Calculated properties

TiMo$_{3}$Se$_{2}$Te$_{6}$ (P3m1), neutral Te vacancy (site 3 of 6), 36 atoms/cell; r²SCAN+rVV10; average nearest-neighbor outward relaxation at the defect site 0.226 Å; maximum host-atom displacement 0.403 Å